NH3 adsorbed on Ru(0001) precovered with 1.3 (Cp) per nm², 1.59 nm² cell
functional: rev-vdW-DF2
remark: this method missed its lab check on clean surfaces; the clean surface's cell may differ in width
change in E_ads with respect to the pristine surface (positive = less strongly bound): 0.16 eV

atomic H adsorbed on Mo(110) precovered with 4.6 CN per nm², 1.75 nm² cell
functional: rev-vdW-DF2
remark: this method missed its lab check on clean surfaces; the clean surface's cell may differ in width
change in E_ads with respect to the pristine surface (positive = less strongly bound): 0.18 eV

H(ads) on Ir(111) precovered with acac (C5H7O2) at 3.1 ligands/nm², 1.61 nm² cell, acac: acetylacetonate
functional: optB88-vdW//rev-vdW-DF2
remark: the same calculation in rev-vdW-DF2 missed its lab check on clean surfaces; the layer rearranges into a lower form than its reference; the search may have missed a lower arrangement of the layer; the clean surface's cell may differ in width
change in E_ads with respect to the pristine surface (positive = less strongly bound): 0.16 eV

Cu(acac) adsorbed on Al-terminated θ-CuAl2(001) precovered with 10.9 O per nm², 1.83 nm² cell, acac: acetylacetonate
functional: RPBE//rev-vdW-DF2
remark: the same calculation in rev-vdW-DF2 missed its lab check on clean surfaces; the surface itself rearranges; a bond is so stretched that an adsorbate may be little more than its pieces; the layer rearranges into a higher form than its reference, and a lower one may exist; an adsorbed state may be short-lived; the layer has a lower arrangement that the search missed; the clean surface's cell may differ in width
change in E_ads with respect to the pristine surface (positive = less strongly bound): 0.85 eV

AlI₃* on Al/Ni-terminated NiAl(110) precovered with 12.8 Al*/nm², A = 0.94 nm²
functional: RPBE//rev-vdW-DF2
remark: the same calculation in rev-vdW-DF2 missed its lab check on clean surfaces; it may split as it lands
change in E_ads with respect to the pristine surface (positive = less strongly bound): -0.09 eV

SiH₂I adsorbed on a NiSi(111) surface terminated by nickel and silicon and already carrying 1.9 cyclopentadienyl ligands per square nanometer, A = 1.54 nm²
functional: optB88-vdW//rev-vdW-DF2
remark: the same calculation in rev-vdW-DF2 missed its lab check on clean surfaces; the clean surface's cell may differ in width
change in E_ads with respect to the pristine surface (positive = less strongly bound): -0.10 eV

C₂H₅-precovered Rh(111) (5.1 C₂H₅ per nm²) with adsorbed RhCl(PF₃)₂, A = 1.57 nm²
functional: optB88-vdW//rev-vdW-DF2
remark: the same calculation in rev-vdW-DF2 missed its lab check on clean surfaces; it may split as it lands
change in E_ads with respect to the pristine surface (positive = less strongly bound): 1.46 eV

MoO₂Cl₂ adsorbed on (112)-oriented, Si-terminated tetragonal MoSi₂ after prior adsorption of 8.1 Cl atoms/nm², A = 1.24 nm²
functional: r2SCAN+rVV10//rev-vdW-DF2
remark: the same calculation in rev-vdW-DF2 missed its lab check on clean surfaces; the surface itself rearranges; the layer rearranges into a higher form than its reference, and a lower one may exist; it may split as it lands; an adsorbed state may be short-lived; the layer has a lower arrangement that the search missed; may include a further rebuilding of the surface
change in E_ads with respect to the pristine surface (positive = less strongly bound): 1.85 eV